Simulation summary

(001)-oriented Ca2Y4NiGaGe4 surface (space group No. 11) | RPBE (remark: on (001), next to Ni and Y) | ΔE‡(N2* dissociation, RPBE) 1.07 eV
(100)-oriented Ca4YNi8Si2 surface (space group No. 88) | RPBE (remark: on the CaNi side of (100), next to Ca, Ni and Y) | ΔE‡(N2* dissociation, RPBE) 0.77 eV | DFT-RPBE transition state energy for dissociative chemisorption of N2 -0.04 eV